First-principles data

| compound | space group | functional | elastic constant C44 [GPa] | Drude plasma energy (mean over directions) [eV] | resistivity times mean free path, ρλ (mean over directions) [10⁻¹⁶ Ω m²] | Poisson's ratio (Hill average) |
|---|---|---|---|---|---|---|
| Ni2As | Fm-3m, cubic | GGA-PBEsol | 63.36 | 6.265 | 6.343 | 0.418 |